gaseous LaH(OEt)2, name: diethoxohydridolanthanum / binary-encounter-Bethe (BEB) theory on Hartree-Fock orbitals with an ωB97M-V threshold (remark: not checked against measurements) / Maxwellian electron-impact ionization rate coefficient at T$_e$ = 2 eV: 7.7e-16 m³/s / Maxwellian electron-impact ionization rate coefficient at T$_e$ = 3 eV: 5e-15 m³/s / Maxwellian electron-impact ionization rate coefficient at T$_e$ = 5 eV: 2.9e-14 m³/s / Maxwellian electron-impact ionization rate coefficient at T$_e$ = 10 eV: 1.4e-13 m³/s
gaseous PtOF2, name: difluorooxoplatinum / binary-encounter-Bethe (BEB) theory on G0W0 levels//ωB97X-D3(BJ) (remark: not checked against measurements) / Maxwellian electron-impact ionization rate coefficient at T$_e$ = 2 eV: 7.4e-17 m³/s / Maxwellian electron-impact ionization rate coefficient at T$_e$ = 3 eV: 8.7e-16 m³/s / Maxwellian electron-impact ionization rate coefficient at T$_e$ = 5 eV: 7.5e-15 m³/s / Maxwellian electron-impact ionization rate coefficient at T$_e$ = 10 eV: 4.9e-14 m³/s
gaseous Si2H4, name: disilene / binary-encounter-Bethe (BEB) theory on G0W0 levels//ωB97X-D3(BJ) (remark: not checked against measurements) / Maxwellian electron-impact ionization rate coefficient at T$_e$ = 2 eV: 8.7e-16 m³/s / Maxwellian electron-impact ionization rate coefficient at T$_e$ = 3 eV: 4.8e-15 m³/s / Maxwellian electron-impact ionization rate coefficient at T$_e$ = 5 eV: 2.3e-14 m³/s / Maxwellian electron-impact ionization rate coefficient at T$_e$ = 10 eV: 9.1e-14 m³/s
gaseous GeCl3(acac), name: (acetylacetonato)trichlorogermane / binary-encounter-Bethe (BEB) theory on G0W0 levels//ωB97X-D3(BJ) (remark: not checked against measurements) / Maxwellian electron-impact ionization rate coefficient at T$_e$ = 2 eV: 5.5e-16 m³/s / Maxwellian electron-impact ionization rate coefficient at T$_e$ = 3 eV: 5e-15 m³/s / Maxwellian electron-impact ionization rate coefficient at T$_e$ = 5 eV: 3.5e-14 m³/s / Maxwellian electron-impact ionization rate coefficient at T$_e$ = 10 eV: 1.9e-13 m³/s
gaseous Mo(allyl)3, name: tris(allyl)molybdenum / binary-encounter-Bethe (BEB) theory on G0W0 levels//ωB97X-D3(BJ) (remark: not checked against measurements) / Maxwellian electron-impact ionization rate coefficient at T$_e$ = 2 eV: 2.3e-15 m³/s / Maxwellian electron-impact ionization rate coefficient at T$_e$ = 3 eV: 1.3e-14 m³/s / Maxwellian electron-impact ionization rate coefficient at T$_e$ = 5 eV: 6.2e-14 m³/s / Maxwellian electron-impact ionization rate coefficient at T$_e$ = 10 eV: 2.6e-13 m³/s
gaseous Cd(OH)2, name: dihydroxocadmium / binary-encounter-Bethe (BEB) theory on G0W0 levels//ωB97X-D3(BJ) (remark: not checked against measurements) / Maxwellian electron-impact ionization rate coefficient at T$_e$ = 2 eV: 1.5e-16 m³/s / Maxwellian electron-impact ionization rate coefficient at T$_e$ = 3 eV: 1.4e-15 m³/s / Maxwellian electron-impact ionization rate coefficient at T$_e$ = 5 eV: 9.7e-15 m³/s / Maxwellian electron-impact ionization rate coefficient at T$_e$ = 10 eV: 5.3e-14 m³/s
gaseous c-C3H6, name: cyclopropane / binary-encounter-Bethe (BEB) theory on G0W0 levels//ωB97X-D3(BJ) (remark: not checked against measurements) / Maxwellian electron-impact ionization rate coefficient at T$_e$ = 2 eV: 1.5e-16 m³/s / Maxwellian electron-impact ionization rate coefficient at T$_e$ = 3 eV: 1.4e-15 m³/s / Maxwellian electron-impact ionization rate coefficient at T$_e$ = 5 eV: 1e-14 m³/s / Maxwellian electron-impact ionization rate coefficient at T$_e$ = 10 eV: 5.5e-14 m³/s
gaseous VI2, name: vanadium diiodide / binary-encounter-Bethe (BEB) theory on G0W0 levels//ωB97X-D3(BJ) (remark: not checked against measurements) / Maxwellian electron-impact ionization rate coefficient at T$_e$ = 2 eV: 8e-16 m³/s / Maxwellian electron-impact ionization rate coefficient at T$_e$ = 3 eV: 5.8e-15 m³/s / Maxwellian electron-impact ionization rate coefficient at T$_e$ = 5 eV: 3.2e-14 m³/s / Maxwellian electron-impact ionization rate coefficient at T$_e$ = 10 eV: 1.3e-13 m³/s
gaseous Rh(SiH3)(CO)3, name: tricarbonyl(silyl)rhodium / binary-encounter-Bethe (BEB) theory on G0W0 levels//ωB97X-D3(BJ) (remark: not checked against measurements) / Maxwellian electron-impact ionization rate coefficient at T$_e$ = 2 eV: 6.8e-16 m³/s / Maxwellian electron-impact ionization rate coefficient at T$_e$ = 3 eV: 4.8e-15 m³/s / Maxwellian electron-impact ionization rate coefficient at T$_e$ = 5 eV: 2.8e-14 m³/s / Maxwellian electron-impact ionization rate coefficient at T$_e$ = 10 eV: 1.4e-13 m³/s
gaseous Ta(NH2)3, name: triamidotantalum / binary-encounter-Bethe (BEB) theory on G0W0 levels//ωB97X-D3(BJ) (remark: not checked against measurements) / Maxwellian electron-impact ionization rate coefficient at T$_e$ = 2 eV: 3.4e-15 m³/s / Maxwellian electron-impact ionization rate coefficient at T$_e$ = 3 eV: 1.3e-14 m³/s / Maxwellian electron-impact ionization rate coefficient at T$_e$ = 5 eV: 4.5e-14 m³/s / Maxwellian electron-impact ionization rate coefficient at T$_e$ = 10 eV: 1.5e-13 m³/s
gaseous Hf(OiPr)3, name: triisopropoxohafnium / binary-encounter-Bethe (BEB) theory on G0W0 levels//ωB97X-D3(BJ) (remark: not checked against measurements) / Maxwellian electron-impact ionization rate coefficient at T$_e$ = 2 eV: 1.8e-15 m³/s / Maxwellian electron-impact ionization rate coefficient at T$_e$ = 3 eV: 9.9e-15 m³/s / Maxwellian electron-impact ionization rate coefficient at T$_e$ = 5 eV: 5.4e-14 m³/s / Maxwellian electron-impact ionization rate coefficient at T$_e$ = 10 eV: 2.6e-13 m³/s
gaseous Co(PF3)3, name: tris(trifluorophosphine)cobalt / binary-encounter-Bethe (BEB) theory on G0W0 levels//ωB97X-D3(BJ) (remark: not checked against measurements) / Maxwellian electron-impact ionization rate coefficient at T$_e$ = 2 eV: 3.8e-16 m³/s / Maxwellian electron-impact ionization rate coefficient at T$_e$ = 3 eV: 2.7e-15 m³/s / Maxwellian electron-impact ionization rate coefficient at T$_e$ = 5 eV: 1.7e-14 m³/s / Maxwellian electron-impact ionization rate coefficient at T$_e$ = 10 eV: 1.1e-13 m³/s